Q: What does r2SCAN give for Mo2CoB2 (P4/mbm)?
A: The resistivity times mean free path is 16.9 ×10⁻¹⁶ Ω m², the lowest plasma frequency is 2.80 eV and the resistivity times mean free path along best axis is 16.5 ×10⁻¹⁶ Ω m².